DFT results

* indium monophosphide (InP) (space group F-43m, No. 216), ordered alloy formed by replacing 1 out of every 8 P atoms with N, In8P7N (F-43m), uncharged cell, stretched in the [111] direction with all other strains free to relax: r²SCAN (remark: past the peak, where the crystal may have given way) deformation energy ΔE at 10.3% strain in tension 82.0 meV per atom
* germanium (Ge) (space group Fd-3m, No. 227), ordered alloy formed by replacing 1 out of every 16 Ge atoms with S, charge-neutral Ge15S cell with F-43m symmetry, sheared on the (111) plane in the [11-2] direction, remaining stresses relaxed to zero: r²SCAN elastic strain energy per atom at a shear strain of 1.4% 0.4 meV per atom, elastic strain energy per atom at a shear strain of 3.5% 2.5 meV per atom, elastic strain energy per atom at a shear strain of 7% 9.4 meV per atom, elastic strain energy per atom at a shear strain of 10.5% 19.7 meV per atom, elastic strain energy per atom at a shear strain of 14% 32.8 meV per atom, elastic strain energy per atom at a shear strain of 17.5% 48.6 meV per atom